Simulation summary

ScPdNiGa intermetallic (F-43m, #216) by HSE06 hybrid DFT → near-Fermi-level density of states (DOS, window half-width ≈ 0.2 eV) 0.411 states/eV per atom, Fermi velocity averaged over the Fermi surface 7.277 10⁵ m/s